Calculated properties

* BiScO3/YLuO3 on KTaO3(001): a dielectric-dependent hybrid+SOC (remark: this method failed a lab check: barrier for electrons) conduction-band offset (YLuO3 minus BiScO3) 2.423 eV